{"formula": "CoCu2GaSb2", "sg": "I212121, #24", "xc": "RPBE", "remark": "relaxed again to a volume 8% larger than its try's", "adsorption energy of H by RPBE [eV]": -0.23}
{"formula": "(111) MgPdAu6 surface", "sg": "Fm-3m, #225", "case": "slab: large", "xc": "RPBE", "adsorption energy of H by RPBE [eV]": 0.13, "adsorption energy of CO by RPBE [eV]": -0.83, "adsorption energy of H less that of CO by RPBE [eV]": 0.96}
{"formula": "(110) Ru2ZnSn surface", "sg": "P4/mmm, #123", "xc": "RPBE", "adsorption energy of H by RPBE [eV]": -0.48, "adsorption energy of OH by RPBE [eV]": 0.15, "adsorption energy of H less that of OH by RPBE [eV]": -0.63}
{"formula": "RhSbSe", "sg": "P213", "case": "(100) surface", "xc": "RPBE", "adsorption energy of H by RPBE [eV]": -0.02}